DFT results

With r2SCAN, we obtain for RbLiHfS3 [Cmcm] a u_rms(Rb) along a at 298 K of 0.132 Å, a b-axis RMS displacement of Rb at 298 K of 0.128 Å, an rms displacement of Rb along c at 298 K of 0.154 Å, a u_rms(Li) along a at 298 K of 0.108 Å, a b-axis RMS displacement of Li at 298 K of 0.140 Å and an rms displacement of Li along c at 298 K of 0.100 Å. With r2SCAN, we obtain for BaTe3O7 [P21/c] a u_rms(Ba) along a at 298 K of 0.110 Å, a b-axis RMS displacement of Ba at 298 K of 0.127 Å, an rms displacement of Ba along c at 298 K of 0.119 Å, a u_rms(Te) along a at 298 K of 0.101 Å, a b-axis RMS displacement of Te at 298 K of 0.094 Å and an rms displacement of Te along c at 298 K of 0.100 Å. Calculations on AlSiTe3 [P-31m] with r2SCAN+rVV10 yield an rms displacement of Al along c at 298 K of 0.146 Å, a √⟨u_⊥c²⟩ of Al at 298 K of 0.106 Å, an rms displacement of Si along c at 298 K of 0.133 Å, a √⟨u_⊥c²⟩ of Si at 298 K of 0.092 Å, an rms displacement of Te along c at 298 K of 0.129 Å and a √⟨u_⊥c²⟩ of Te at 298 K of 0.099 Å. With r2SCAN, we obtain for ordered Hg0.5Zn0.5S [Pna21] a u_rms(S) along a at 298 K of 0.111 Å, a b-axis RMS displacement of S at 298 K of 0.109 Å and an rms displacement of S along c at 298 K of 0.111 Å. Calculations on NaLuS2 [R-3m] with r2SCAN yield an rms displacement of Na along c at 298 K of 0.118 Å, a √⟨u_⊥c²⟩ of Na at 298 K of 0.130 Å, an rms displacement of Lu along c at 298 K of 0.093 Å, a √⟨u_⊥c²⟩ of Lu at 298 K of 0.077 Å, an rms displacement of S along c at 298 K of 0.089 Å and a √⟨u_⊥c²⟩ of S at 298 K of 0.084 Å. Calculations on Sr6ScGa(BO3)6 [R-3] with r2SCAN yield an rms displacement of Sr along c at 298 K of 0.080 Å, a √⟨u_⊥c²⟩ of Sr at 298 K of 0.081 Å, an rms displacement of Sc along c at 298 K of 0.065 Å, a √⟨u_⊥c²⟩ of Sc at 298 K of 0.070 Å, an rms displacement of Ga along c at 298 K of 0.064 Å and a √⟨u_⊥c²⟩ of Ga at 298 K of 0.068 Å. With r2SCAN+U, we obtain for SrFe(PO4)F2 [P21/c] a u_rms(F) along a at 298 K of 0.106 Å, a b-axis RMS displacement of F at 298 K of 0.097 Å and an rms displacement of F along c at 298 K of 0.093 Å. With r2SCAN, we obtain for Rb4Ca3H10 [I4/mmm] an rms displacement of Rb along c at 298 K of 0.147 Å, a √⟨u_⊥c²⟩ of Rb at 298 K of 0.157 Å, an rms displacement of Ca along c at 298 K of 0.112 Å, a √⟨u_⊥c²⟩ of Ca at 298 K of 0.106 Å, an rms displacement of H along c at 298 K of 0.207 Å and a √⟨u_⊥c²⟩ of H at 298 K of 0.211 Å. With r2SCAN, we obtain for MgZnSi2As4 [I-4] an rms displacement of Mg along c at 298 K of 0.116 Å, a √⟨u_⊥c²⟩ of Mg at 298 K of 0.106 Å, an rms displacement of Zn along c at 298 K of 0.112 Å, a √⟨u_⊥c²⟩ of Zn at 298 K of 0.108 Å, an rms displacement of Si along c at 298 K of 0.085 Å and a √⟨u_⊥c²⟩ of Si at 298 K of 0.087 Å. Calculations on orthorhombic La2TiO5 with r2SCAN yield a u_rms(La) along a at 298 K of 0.073 Å, a b-axis RMS displacement of La at 298 K of 0.065 Å, an rms displacement of La along c at 298 K of 0.078 Å, a u_rms(Ti) along a at 298 K of 0.064 Å, a b-axis RMS displacement of Ti at 298 K of 0.095 Å and an rms displacement of Ti along c at 298 K of 0.069 Å. Calculations on NiSnO3 [R3c] with r2SCAN+U yield an rms displacement of Ni along c at 298 K of 0.065 Å, a √⟨u_⊥c²⟩ of Ni at 298 K of 0.062 Å, an rms displacement of Sn along c at 298 K of 0.055 Å, a √⟨u_⊥c²⟩ of Sn at 298 K of 0.054 Å, an rms displacement of O along c at 298 K of 0.072 Å and a √⟨u_⊥c²⟩ of O at 298 K of 0.067 Å. With r2SCAN+U, we obtain for Na3Ca2WO6 [C2/m] a u_rms(W) along a at 298 K of 0.055 Å, a b-axis RMS displacement of W at 298 K of 0.057 Å, an rms displacement of W along c at 298 K of 0.066 Å, a u_rms(O) along a at 298 K of 0.076 Å, a b-axis RMS displacement of O at 298 K of 0.077 Å and an rms displacement of O along c at 298 K of 0.080 Å. With r2SCAN, we obtain for LaPtO3 [Pbcm] a u_rms(La) along a at 298 K of 0.076 Å, a b-axis RMS displacement of La at 298 K of 0.082 Å, an rms displacement of La along c at 298 K of 0.076 Å, a u_rms(Pt) along a at 298 K of 0.076 Å, a b-axis RMS displacement of Pt at 298 K of 0.067 Å and an rms displacement of Pt along c at 298 K of 0.061 Å. Calculations on Nd2As4O9 [P-1] with r2SCAN yield a u_rms(O) along a at 298 K of 0.139 Å, a b-axis RMS displacement of O at 298 K of 0.103 Å and an rms displacement of O along c at 298 K of 0.153 Å. With r2SCAN, we obtain for La7Pd3 [P63mc] an rms displacement of La along c at 298 K of 0.132 Å, a √⟨u_⊥c²⟩ of La at 298 K of 0.135 Å, an rms displacement of Pd along c at 298 K of 0.152 Å and a √⟨u_⊥c²⟩ of Pd at 298 K of 0.132 Å. Calculations on FeAsS [P21/c] with r2SCAN yield a u_rms(S) along a at 298 K of 0.057 Å, a b-axis RMS displacement of S at 298 K of 0.056 Å and an rms displacement of S along c at 298 K of 0.055 Å.